Within DD-PBE0 on HSE06 geometries, zirconium at the hafnium position in baddeleyite-type HfO$_{2}$ (charge -1, spin 1/2, about C1 symmetry, nucleus: Hf with 7 O at 2.07 to 2.25 Å, 3.32 Å from the atom with the most spin) (remark: hardly checked against measurements for such a metal; the orbital term is left out, and may be large; the isotropic part lacks core polarization) is found to have an isotropic ¹⁷⁷Hf hyperfine coupling a of -10.8 MHz and an axial ¹⁷⁷Hf hyperfine coupling b (A∥ = a + 2b) of 2.96 MHz.